1. ZrCu2Zn10 (Fmmm): r2SCAN number of electrons in occupied 4d states per Zr atom 3.8, band center ε_4d − EF of occupied Zr states -1.81 eV, number of electrons in occupied 3d states per Cu atom 9.8, band center ε_3d − EF of occupied Cu states -3.39 eV, number of electrons in occupied 3d states per Zn atom 10, band center ε_3d − EF of occupied Zn states -7.69 eV
2. La8Ni2Ru (C2/m): r2SCAN number of electrons in occupied 4d states per Ru atom 7.3, band center ε_4d − EF of occupied Ru states -2.41 eV
3. (HCl)(HI) (Cm): r2SCAN+rVV10 number of electrons in occupied 1s states per H atom 0.5, hydrogen 1s band centre (filled states only, valence band top at zero) -5.04 eV, number of electrons in occupied 5p states per I atom 5.1, iodine 5p band centre (filled states only, valence band top at zero) -1.55 eV, number of electrons in occupied 3p states per Cl atom 5.3, chlorine 3p band centre (filled states only, valence band top at zero) -3.03 eV
4. calcium rhodium copper arsenide (Ca₂Rh₃CuAs₄) (P4̄m2): r2SCAN number of electrons in occupied 4d states per Rh atom 8.4, band center ε_4d − EF of occupied Rh states -2.84 eV, number of electrons in occupied 3d states per Cu atom 9.7, band center ε_3d − EF of occupied Cu states -3.22 eV, number of electrons in occupied 4s states per As atom 1.7, band center ε_4s − EF of occupied As states -11.82 eV
5. TlLa(SeO₃)₂ (C2/c): r2SCAN number of electrons in occupied 6s states per Tl atom 1.9, thallium 6s band centre (filled states only, valence band top at zero) -2.67 eV, number of electrons in occupied 6p states per Tl atom 0.5, thallium 6p band centre (filled states only, valence band top at zero) -2.30 eV, number of electrons in occupied 5d states per La atom 1.1, lanthanum 5d band centre (filled states only, valence band top at zero) -3.23 eV
6. Ac-Sc-Pd-Ga compound AcScPd₂Ga₂ (P3̄m1): r2SCAN number of electrons in occupied 6d states per Ac atom 2.0, band center ε_6d − EF of occupied Ac states -2.44 eV, number of electrons in occupied 5f states per Ac atom 0.4, band center ε_5f − EF of occupied Ac states -2.40 eV, number of electrons in occupied 3d states per Sc atom 1.8, band center ε_3d − EF of occupied Sc states -2.10 eV
7. lithium gadolinium yttrium fluoride (Li₂GdYF₈) (I4̄): r2SCAN number of electrons in occupied 2p states per F atom 5.6, fluorine 2p band centre (filled states only, valence band top at zero) -1.52 eV
8. lanthanum yttrium cobalt oxide (LaYCo₂O₆) (Pmc2₁): r2SCAN+U number of electrons in occupied 5d states per La atom 1.2, lanthanum 5d band centre (filled states only, valence band top at zero) -2.87 eV, number of electrons in occupied 4f states per La atom 0.2, lanthanum 4f band centre (filled states only, valence band top at zero) -1.82 eV, number of electrons in occupied 4d states per Y atom 1.1, yttrium 4d band centre (filled states only, valence band top at zero) -2.96 eV
9. La-Co-Pd compound La₆Co₂Pd (P3̄1m): r2SCAN+rVV10 number of electrons in occupied 5d states per La atom 2.2, band center ε_5d − EF of occupied La states -1.57 eV, number of electrons in occupied 4f states per La atom 0.2, band center ε_4f − EF of occupied La states -1.55 eV, number of electrons in occupied 3d states per Co atom 8.0, band center ε_3d − EF of occupied Co states -1.79 eV
10. EuPt2H6 (P4/mmm): r2SCAN number of electrons in occupied 1s states per H atom 1.1, band center ε_1s − EF of occupied H states -6.17 eV
11. Ag₄SbSe₅ (I4/m): r2SCAN number of electrons in occupied 4d states per Ag atom 9.7, band center ε_4d − EF of occupied Ag states -3.95 eV, number of electrons in occupied 5s states per Sb atom 1.8, band center ε_5s − EF of occupied Sb states -9.22 eV, number of electrons in occupied 5p states per Sb atom 2.5, number of electrons in occupied 4p states per Se atom 4.6
12. Nd4V5Si4O22 (P-1): r2SCAN+U number of electrons in occupied 5d states per Nd atom 1.1, neodymium 5d band centre (filled states only, valence band top at zero) -5.22 eV, number of electrons in occupied 3d states per V atom 3.1, vanadium 3d band centre (filled states only, valence band top at zero) -3.03 eV, number of electrons in occupied 3p states per Si atom 0.9, silicon 3p band centre (filled states only, valence band top at zero) -6.87 eV
13. Tl₄InSbCl₁₂ (P4/mmm): r2SCAN+rVV10 number of electrons in occupied 6s states per Tl atom 2.0, thallium 6s band centre (filled states only, valence band top at zero) -2.61 eV, number of electrons in occupied 6p states per Tl atom 0.7, number of electrons in occupied 5s states per In atom 0.8, indium 5s band centre (filled states only, valence band top at zero) -5.88 eV, number of electrons in occupied 5p states per In atom 1.5
14. CsRbGeOSeS (C2/m): r2SCAN+rVV10 number of electrons in occupied 3p states per S atom 4.9, sulfur 3p band centre (filled states only, valence band top at zero) -1.02 eV
15. Ca-Pt-Ga compound CaPt₆Ga₁₂ (R3̄m): r2SCAN number of electrons in occupied 5d states per Pt atom 8.9, band center ε_5d − EF of occupied Pt states -4.16 eV, number of electrons in occupied 4s states per Ga atom 1.1, band center ε_4s − EF of occupied Ga states -7.05 eV, number of electrons in occupied 4p states per Ga atom 2.2, band center ε_4p − EF of occupied Ga states -4.27 eV
16. Sc5Ru4Al (P4/mmm): r2SCAN number of electrons in occupied 3d states per Sc atom 1.8, band center ε_3d − EF of occupied Sc states -1.80 eV, number of electrons in occupied 4d states per Ru atom 7.5, band center ε_4d − EF of occupied Ru states -1.73 eV, number of electrons in occupied 3p states per Al atom 2.4, band center ε_3p − EF of occupied Al states -2.25 eV